Calculated properties

crystal  system  theory  remark  result
bare Ge(100) in the p(2×2) buckled-dimer reconstruction  AsH3 adsorbed, 1.28 nm² surface unit cell  transition-state theory on HSE06-D3(BJ)//r²SCAN+rVV10  not checked against measurements  Arrhenius activation energy of molecular desorption (250 °C) 0.85 eV; log10 of the rate constant of molecular desorption in s⁻¹ (150 °C) 5.0; log10 of the rate constant of molecular desorption in s⁻¹ (250 °C) 7.0; log10 of the rate constant of molecular desorption in s⁻¹ (350 °C) 8.3; log10 of the rate constant of molecular desorption in s⁻¹ (450 °C) 9.2
bixbyite indium sesquioxide  (Al_In + C_O) complex, charge +2, C1 symmetry, local vibrational mode: the 2nd highest of 7, an asymmetric O-C-O stretch  RPBE at r²SCAN's lattice  its lab check passed, but had no case like this; the structure may be metastable in r2SCAN  harmonic wavenumber 1348 cm-1